Simulation summary

the decomposition of adsorbed BN(C(CH3)(NCH3))(CH3) to adsorbed Me-amd and an adsorbed boron atom on Ni(111) (Me-amd: N,N'-dimethylacetamidinate) was studied in rev-vdW-DF2 (remark: this method missed its lab check), where its Ea from the adsorbed reactant equals 1.74 eV.

A full inhibitor layer of trimethoxy(propyl)silane (bound by Si(nPr)(OMe)3 → SiC5H13O2* + CH2O* + ½ H2) on clean (110) surface of molybdenum (supercell area 1.54 nm², surface density 2.0 molecules per nm²) was studied in optB88-vdW//r2SCAN+rVV10 (remark: r2SCAN+rVV10 missed its lab check on layers' densities and losses; the first product reacted further), where its mean ΔEr per molecule equals -2.14 eV and its ΔEr of re-attaching the weakest-held molecule equals -2.04 eV.

interfacial Co in the Cu(111)/N-TiN(111) coincidence interface (N-terminated TiN) (solute at its lowest-energy site, one per 0.66 nm², with TiN strained -2.4% and -2.4% to fit a 4:3 surface-cell match at 30° rotation) was studied in r²SCAN (remark: an idealized interface, with no sites tried inside the TiN), where its shortest Co-N distance from the solute equals 2.03 Å, its shortest Co-Cu distance from the solute equals 2.52 Å, its shortest Co-Ti distance from the solute equals 2.70 Å, its QTAIM charge of the Co solute equals 0.54 e, its m_Hirshfeld of the Co solute equals 1.77 μ_B and its Co solute Voronoi volume equals 10.8 Å^3.

a free-standing (111) film of 5 cation layers cut from monoclinic (P21/c) ZrO2 (with 1 HCl taken up on each face per 49 Å² cell) was studied in r2SCAN+rVV10 (remark: not checked against measurements; sensitive to the arrangement of H; the k-mesh can miss a band edge), where its depth of the bulk conduction band minimum below the mean vacuum level of the two faces equals 3.92 eV.

Hf0.5Zr0.5O2 in the tetragonal P42/nmc phase with 6.25% lanthanum and 6.25% tantalum substitution on the cation sublattice (zero stress, one Hf14Zr14La2Ta2O64 special quasirandom structure (SQS)) was studied in r2SCAN+rVV10, where its effective coordination number of Ta equals 4.9, its average first-shell bond length of Ta equals 1.958 Å, its effective coordination number of O equals 3.2 and its average first-shell bond length of O equals 2.141 Å.

Within r²SCAN, wurtzite-structure ZnO with 33.3% of its cation sites occupied by Mg ((0001) film, -3% biaxial strain, one Zn32Mg16O48 SQS) (remark: not checked against measurements) is found to have an open-circuit LA velocity along c, vL^D of 7.53 km/s.

Within rev-vdW-DF2, SiH3SiHSiH3/TaSi2(10-12) (Si-terminated) (remark: an adsorbate has partly split; some starts fell apart, so it may be short-lived) is found to have a shortest Si–Ta bond length between adsorbate and surface of 2.72 Å, a minimum Si-Si bond length between adsorbate and surface of 2.33 Å, a shortest H–Ta bond length between adsorbate and surface of 1.88 Å, a d_max(Si-H) within the adsorbate of 1.71 Å and a largest Si-Si bond length inside the adsorbate of 2.73 Å.

Within r2SCAN-D4//ωB97X-D3(BJ), the gas-phase dissociative ionization e⁻ + SiH2(tBu) → SiH(tBu) + H⁺ + 2 e⁻ (remark: not checked against measurements) is found to have a thermodynamic threshold (T = 0 K) of 16.68 eV.

Within PBEsol, the band of the Ru-C stretch of CH bonded to two C and Ru (mixed with the skeletal bend at Ru bonded to five C and two O; skeletal bend at CH bonded to two C and Ru; one mode per cell) at the reacting site after the step O-H* + Ru(EtCp)(dmpd) → O-Ru(EtCp)* + Hdmpd (dmpd = 2,4-dimethylpentadienyl) on α-cristobalite SiO2(101) surface with 4.9 single silanol groups per nm² (1.6 nm² supercell) (remark: the product may have lower forms) is found to have a ⟨d⟩ of the stretching bonds of 2.104 Å.

the gas-phase dissociation InMe(SiH3) → InMe + SiH3 was studied in B2GP-PLYP-D3(BJ)//ωB97X-D3(BJ) (remark: not checked against measurements), where its energy required to break the bond at T = 0 K equals 1.06 eV.

an isolated neutral B–Ag atom pair (lowest potential curve found, separated-atom asymptote set to zero) was studied in scalar-relativistic Hartree-Fock (remark: not checked against measurements), where its energy relative to the separated atoms at R = 0.4 Å equals 924.4 eV, its energy relative to the separated atoms at R = 0.45 Å equals 674.3 eV, its energy relative to the separated atoms at R = 0.5 Å equals 505.6 eV, its energy relative to the separated atoms at R = 0.6 Å equals 297.4 eV, its energy relative to the separated atoms at R = 0.7 Å equals 172.8 eV and its energy relative to the separated atoms at R = 0.8 Å equals 99.96 eV.

the step in which adsorbed CCHCHCHCH(C)O and adsorbed O react to give adsorbed CCHCCHCH(C)O and adsorbed OH on Ru(10-15) was studied in harmonic transition-state theory on RPBE//rev-vdW-DF2 (remark: a much lower path may exist), where its log10 of the forward rate constant in s⁻¹ at 200 °C, per site at unit coverages equals -9.1, its log10 of the forward rate constant in s⁻¹ at 300 °C, per site at unit coverages equals -5.2, its log10 of the forward rate constant in s⁻¹ at 400 °C, per site at unit coverages equals -2.5 and its lg(k_rev/s⁻¹) at 300 °C, site-normalised, unit coverages equals 2.2.